With DD-PBE0, we obtain for MgVO<sub>3</sub> [Cmcm] a magnetic moment per atom of 0.20 μ_B/atom.
With r2SCAN, we obtain for a (10-10) film of Zr2NiZn3 (about 9 Å thick (on the ordered crystal's own axes)) a magnetic moment per atom of 0.29 μ_B/atom.